First-principles data

According to PBEsol on r2SCAN geometries, the model's only Hf atom bonded to six O and one W in the orthorhombic Hf0.5Zr0.5O2 in a stack of orthorhombic Hf0.5Zr0.5O2 between W(001) electrodes (remark: atoms' shifts narrowly missed their lab check; one small model of the interface; the shift's zero is unsure by a few tenths of an eV; the frozen core made Hf's shifts 21% too large in test molecules) has an initial-state Hf 4f binding-energy shift (relative to the mean line 3 to 5.5 Å from the metal in the orthorhombic Hf0.5Zr0.5O2) of -0.04 eV.
At the PBEsol on r2SCAN geometries level, the model's only Hf atom bonded to four O and one Al in the amorphous HfO2 in a stack of Ti₃AlC(001)/a-HfO₂/Ti₃AlC(001) stack (remark: atoms' shifts narrowly missed their lab check; one small model of the interface; the stack's own moments are left out; the shift's zero is unsure by a few tenths of an eV; the frozen core made Hf's shifts 21% too large in test molecules) shows an initial-state Hf 4f binding-energy shift (relative to the mean line 3 to 5.5 Å from the metal in the amorphous HfO2) of -0.15 eV.
At the PBEsol on r2SCAN geometries level, the model's only Hf atom bonded to five O and two W in the monoclinic HfO2(010) in a stack of monoclinic HfO2(010) between W(110) electrodes (remark: atoms' shifts narrowly missed their lab check; one small model of the interface; the shift's zero is unsure by a few tenths of an eV; the frozen core made Hf's shifts 21% too large in test molecules) shows an initial-state Hf 4f binding-energy shift (relative to the mean line 3 to 5.5 Å from the metal in the monoclinic HfO2(010)) of -0.26 eV.
According to PBEsol on r2SCAN geometries, the model's only Hf atom bonded to six O and one Mo in the monoclinic HfO2(010) in a stack of monoclinic HfO₂(010) sandwiched between Mo(110) electrodes with 5.6 additional O atoms/nm² (remark: atoms' shifts narrowly missed their lab check; one small model of the interface; the shift's zero is unsure by a few tenths of an eV; the frozen core made Hf's shifts 21% too large in test molecules) has an initial-state Hf 4f binding-energy shift (relative to the mean line 3 to 5.5 Å from the metal in the monoclinic HfO2(010)) of 0.02 eV.
At the PBEsol on r2SCAN geometries level, the model's only Hf atom bonded to five O in the amorphous HfO2 in a stack of Ru(0001)/a-HfO₂/Ru(0001) (remark: atoms' shifts narrowly missed their lab check; one small model of the interface; the stack has a lower, rebuilt form; the shift's zero is unsure by a few tenths of an eV; the frozen core made Hf's shifts 21% too large in test molecules) shows an initial-state Hf 4f binding-energy shift (relative to the mean line 3 to 5.5 Å from the metal in the amorphous HfO2) of -0.09 eV.
According to PBEsol on r2SCAN geometries, the model's only Hf atom bonded to four O and two Pt in the monoclinic HfO2(010) in a stack of monoclinic HfO2(010) between Pt(111) electrodes (remark: atoms' shifts narrowly missed their lab check; one small model of the interface; the shift's zero is unsure by a few tenths of an eV; the frozen core made Hf's shifts 21% too large in test molecules) has an initial-state Hf 4f binding-energy shift (relative to the mean line 3 to 5.5 Å from the metal in the monoclinic HfO2(010)) of 0.26 eV.
According to PBEsol on HSE06 geometries, the model's only Hf atom bonded to five O and two As in the amorphous HfO2 in a stack of HfO₂ on (110) GaAs (remark: atoms' shifts narrowly missed their lab check; one small model of the interface; the frozen core made Hf's shifts 21% too large in test molecules) has a hafnium 4f core-level binding-energy shift (initial state) from the average over the amorphous HfO₂ interior of 0.17 eV.
According to PBEsol on r2SCAN geometries, the model's only Hf atom bonded to four O and one Ta in the monoclinic HfO2(001) in a stack of monoclinic HfO2(001) between TaC(001) electrodes (remark: atoms' shifts narrowly missed their lab check; one small model of the interface; the shift's zero is unsure by a few tenths of an eV; the frozen core made Hf's shifts 21% too large in test molecules) has an initial-state Hf 4f binding-energy shift (relative to the mean line 3 to 5.5 Å from the metal in the monoclinic HfO2(001)) of -0.39 eV.
According to PBEsol on HSE06 geometries, the model's only Hf atom bonded to five O in the amorphous HfO2 in a stack of amorphous SiO₂ capped with amorphous HfO₂ (remark: atoms' shifts narrowly missed their lab check; one small model of the interface; the frozen core made Hf's shifts 21% too large in test molecules) has a hafnium 4f core-level binding-energy shift (initial state) from the average over the amorphous HfO₂ interior of -0.03 eV.